Simulation summary

Compound, Space group, System, Functional, Formation enthalpy [eV per atom]
KAu3S2, R-3m, -, HSEsol, -0.44
CaMgO2, R-3m, -, r²SCAN+rVV10, -3.06
LaRh3Ge2, P6/mmm, -, r²SCAN, -0.89
K2Pb2Si2O9, Cmcm, -, r²SCAN, -1.99
K2HgSnAs2, Ibam, -, HSEsol, -0.28
YPdGa2, Cmcm, -, r²SCAN, -0.86
NaCuAl2O4, P-3m1, -, r²SCAN, -2.54
AuSBr7, Cm, -, r²SCAN+rVV10, -0.07
RbNi3O4, P4/mmm, -, r²SCAN+rVV10, -1.09
Ruddlesden-Popper SrLa2Al2O7, -, -, r²SCAN, -3.52
Rb3Co2O5, P1, -, r²SCAN+U, -1.36
Hf2VTe2, I4/mmm, spin polarisation off, r²SCAN+rVV10, -0.58
Cs2NaAcI6, C2/m, -, r²SCAN+rVV10, -1.72
LiCo5, P-62m, -, r²SCAN, 0.14
Li5TlSe3, Cm, -, HSEsol, -1.14
KLiSi2, C2/c, -, r²SCAN, -0.15